crystal  symmetry  theory  result
orthorhombic AgPS  Pnma, no. 62  r2SCAN shifted to the HSE06 gap  refractive index at 589 nm (along a) 3.43; refractive index at 589 nm (along b) 2.78; refractive index at 589 nm (along c) 3.22
monoclinic GaIn₂TlBr₄  P2/m, no. 10  HSE06  calculated least direct gap 1.77 eV; calculated band gap with spin-orbit coupling 1.67 eV; calculated least direct gap with spin-orbit coupling 1.67 eV
tetragonal AlPd₉Ta₂  P4/mmm, no. 123  r²SCAN  bulk modulus 208 GPa
CuV2(PO4)3  C2  r2SCAN+U  net magnetic moment 0.11 μB/atom
tetragonal Nb₅Ti₂  I4/mmm, no. 139  r²SCAN  log moment slope with log volume 4.65; hydrostatic bulk modulus 144 GPa
monoclinic C₁₅H₁₈O₃S  P2₁, no. 4  r2SCAN+rVV10 shifted to the HSE06 gap  refractive index at long wavelengths 1.72; electronic permittivity 2.94; refractive index at 589 nm 1.75; birefringence at long wavelengths 0.079; birefringence at 589 nm 0.089; Abbe number 31
monoclinic TlRb₂TeS  P2₁/m, no. 11  r2SCAN+rVV10  volume 35.8 Å³/atom
Mg2Pt5ZnSi2  P4/mbm  r²SCAN  formation energy -0.70 eV/atom